We ran r²SCAN+rVV10 on Er(OH)<sub>2</sub>Cl [P2<sub>1</sub>/m] (absolute temperature 300 K) and found that its cutoff frequency for 90% of the phonon heat transport in 100 nm grains is 200 cm^-1.

We ran r2SCAN meta-GGA on junitoite (CaZn<sub>2</sub>Si<sub>2</sub>O<sub>7</sub>·H<sub>2</sub>O) (absolute temperature 300 K) and found that its cutoff frequency for 50% of the phonon heat transport in 100 nm grains is 72 cm^-1 and its cutoff frequency for 90% of the phonon heat transport in 100 nm grains is 153 cm^-1.

We ran r2SCAN meta-GGA on yttrium scandium gallium garnet (Y<sub>3</sub>Sc<sub>2</sub>Ga<sub>3</sub>O<sub>12</sub>) (absolute temperature 300 K) and found that its cutoff frequency for 50% of the phonon heat transport in 100 nm grains is 71 cm^-1 and its cutoff frequency for 90% of the phonon heat transport in 100 nm grains is 200 cm^-1.

When the cobalt antimonide CoSb<sub>3</sub> [Im-3] (absolute temperature 300 K) is calculated with r2SCAN meta-GGA, the cutoff frequency for 50% of the phonon heat transport in 100 nm grains is 59 cm^-1 and the cutoff frequency for 90% of the phonon heat transport in 100 nm grains is 137 cm^-1.